| formula | symmetry | case | method | shortest Ti–N bond length, q = -2 [Å] | distance of the Ti atom from the lattice site, charge -2 [Å] | shortest Ti–N bond length, q = -3 [Å] | distance of the Ti atom from the lattice site, charge -3 [Å] | shortest Ti–N bond length, q = -4 [Å] | distance of the Ti atom from the lattice site, charge -4 [Å] |
|---|---|---|---|---|---|---|---|---|---|
| Si2CN4 | Aea2 | substitutional Ti impurity at the C site | HSE06 | 1.75 | 1.24 | 1.83 | 1.14 | 1.78 | 1.27 |